{"compound": "MgCu2-type BaPd₂", "system": "(111) slab", "method": "r²SCAN", "WF [eV]": 2.17}
{"compound": "monoclinic CrTiO₃", "space_group": "Cc", "method": "r²SCAN+U", "ρ [g/cc]": 4.80}
{"compound": "cubic IrB", "space_group": "F4̄3m", "method": "HSE06+D3", "heat of formation [eV/atom]": 0.15}
{"compound": "cubic YIrH₆", "space_group": "F4̄3m", "system": "(110) slab", "method": "r²SCAN", "surface energy γ [J/m²]": 0.73}
{"compound": "orthorhombic Ta₈MoGa₂Ge", "space_group": "Cccm", "system": "(191) slab", "method": "r²SCAN", "surface energy γ [J/m²]": 2.13}
{"compound": "C16H20B2N2", "space_group": "P-1", "method": "r²SCAN+D4", "average volume per atom [Å^3/atom]": 8.9}
{"compound": "orthorhombic Hf₃ZrB₆", "space_group": "Amm2", "method": "r²SCAN", "ρ [g/cc]": 10.25, "formation energy with respect to competing phases [meV/atom]": 14, "E_coh [eV/atom]": 7.16, "density of states at the Fermi energy [per eV per atom]": 0.23}
{"compound": "Ca2HfSnN4", "space_group": "R-3m", "method": "r²SCAN+rVV10", "K0 [GPa]": 174}
{"compound": "AlC2P", "space_group": "I-42d", "system": "temperature: 300", "method": "HSE", "lattice thermal conductivity along the c axis at 300 K (BTE, HSE06) [W/mK]": 234.77}
{"compound": "tetragonal Fe₂TeO₆", "space_group": "P4₂/mnm", "method": "r²SCAN+U", "shear modulus [GPa]": 101, "E [GPa]": 260}
{"compound": "orthorhombic Lu₂HfO₅", "space_group": "Cmcm", "method": "PBE0", "theoretical band gap [eV]": 6.43}
{"compound": "trigonal GeNbTe₃", "space_group": "P3m1", "method": "r²SCAN+D4", "shear modulus [GPa]": 20, "E [GPa]": 49}